According to DD-r2SCAN, a pair made of substitutional N on the O site and substitutional Si on the Hf site in ferroelectric orthorhombic HfO2 (lowest-energy configuration for each charge state) (remark: not checked against measurements) has a transition level above valence band (+3/+1) of 2.50 eV, a pressure coefficient of the transition level's height above the valence band (+3/+1) of 13 meV/GPa and a pressure coefficient of the transition level's depth below the conduction band (+3/+1) of -1 meV/GPa.
At the dielectric-dependent range-separated hybrid r2SCAN level, the S monovacancy in 2% biaxially tensile-strained freestanding single-layer 2H-MoS2 (remark: a charge is only barely stable; such values missed their lab check) shows a transition level above valence band (+1/0) of 0.05 eV, a transition level below conduction band (+1/0) of 2.19 eV and a transition level relative to the vacuum level (+1/0) of -6.46 eV.